With CAM-B3LYP, we obtain for Bi2S2Se in No. 166 (-0.8% uniaxial strain along [1-100]) a calculated smallest valence-to-conduction band gap at the same k-point of 4.216 eV.